The (11-20) facet of RhLaSr2 (R3m) (10.4 Å thick) was studied in HSE03, where its work function equals 2.50 eV. A (110)-oriented film of YSi2 (roughly 8 Å in thickness, outermost Y sites occupied by La) was studied in PBEsol, where its work function equals 3.42 eV. The (010) facet of CuPt6Co5 (Cmmm) (5.7 Å thick) was studied in r2SCAN, where its work function equals 5.10 eV. The (100) facet of NiPdCo (C2/m) (21.3 Å thick) was studied in r2SCAN+rVV10, where its work function equals 4.66 eV. The (100) facet of MnSr2TeO6 (I4/m) (8.4 Å thick) was studied in HSE06 (remark: not the ground state; doubtful: the run may have ended in a false, metastable or unconverged electronic or spin state), where its work function equals 5.67 eV. A (001) film of SrMg2Ag (about 13 Å thick) was studied in r2SCAN, where its work function equals 3.30 eV. Within HSE06, a (001) film of Au2Ga5 (about 10 Å thick (on the ordered crystal's own axes), with Ag for the outermost Au) is found to have a work function of 4.23 eV. Within r2SCAN, the (110) facet of InAgLaMg (F-43m) (12.9 Å thick) is found to have a work function of 3.49 eV. A (001)-oriented film of PdPtMg3 (approximately 9 Å in thickness, {110}-oriented in the parent tetragonal frame, zinc in place of the outermost magnesium) was studied in HSE12s, where its work function equals 4.52 eV. Within HSE06, the (10-10) facet of Al2Co3Mo3 (R32) (6.0 Å thick) is found to have a work function of 4.51 eV. Within r2SCAN, the (100) facet of Pd5Pt (C2/m) (9.0 Å thick) is found to have a work function of 5.33 eV. The (0001) facet of hexagonal InNi3 (10.4 Å thick) was studied in LDA, where its work function equals 5.04 eV. Within HSE06, a (001)-oriented film of MnSi2 (roughly 15 Å in thickness, outermost Si sites occupied by Sn) (remark: doubtful) is found to have a work function of 4.72 eV. The (100) facet of Cu2SrAs2 (P4/nmm) (4.2 Å thick) was studied in optPBE-vdW, where its work function equals 3.96 eV. A (001) film of PtCu2 (about 11 Å thick, with Ni for the outermost Cu) was studied in MS1 (remark: doubtful), where its work function equals 5.18 eV. The (10-10) surface of Ti3Co2Al3 (P-62m) (17.4 Å film) was studied in HSE06, where its work function equals 4.12 eV. Within LDA, the (100) facet of Al5Ag4 (I4/mmm) (8.6 Å thick) is found to have a work function of 4.38 eV. The (10-10) facet of Bi2GaZr3Hf3 (P-62m) (19.7 Å thick) was studied in r2SCAN-L, where its work function equals 3.63 eV. Within HSE06, the (010) facet of Al2NiRu2Nb (Amm2) (4.2 Å thick) is found to have a work function of 4.55 eV. A (110) film of Sr2PdAg (about 13 Å thick, with Li for the outermost Ag) was studied in HSE06, where its work function equals 2.60 eV. Within HSE06, the (100) surface of LaZr2Ir2 (I4/mmm) (9.0 Å film) is found to have a work function of 3.46 eV. The (10-10) facet of NiMoAs (P-62m) (10.3 Å thick) was studied in PBEsol, where its work function equals 4.30 eV. Within PBEsol+SOC, the (110) facet of AlMn2Mo (Fm-3m) (4.1 Å thick) (remark: doubtful) is found to have a work function of 4.51 eV. Within SG4, the (100) facet of GaPtNb6 (I4/mmm) (11.9 Å thick) is found to have a work function of 4.54 eV. The (110) facet of GeSiC (I4_1md) (3.6 Å thick) was studied in r2SCAN, where its work function equals 4.69 eV. Within HISS, the (110) facet of In3Ag8 (C2/m) (3.7 Å thick) is found to have a work function of 4.13 eV. Within r2SCAN, the (001) facet of Ta2TiGe3Si3 (C2) (20.0 Å thick) is found to have a work function of 4.22 eV. The (001) facet of IrNbB3 (Cmcm) (7.9 Å thick) was studied in r2SCAN, where its work function equals 5.11 eV. The (110) facet of Al3Ga2Mg2 (C2/m) (11.2 Å thick) was studied in PBEsol, where its work function equals 3.72 eV. Within AM05, the (110) facet of Zn5ScMg4 (P4/mmm) (9.2 Å thick) (remark: doubtful: the cells may differ in a second way, such as a distortion that only some of them made, so their differences needn't come from the stated change) is found to have a work function of 3.14 eV. Within r2SCAN, the (001) facet of AgAs2 (P2_1/c) (11.5 Å thick) (remark: doubtful) is found to have a work function of 5.10 eV. Within r2SCAN, the (001) surface of CaCoGa4 (Pmma) (6.8 Å film) is found to have a work function of 3.20 eV.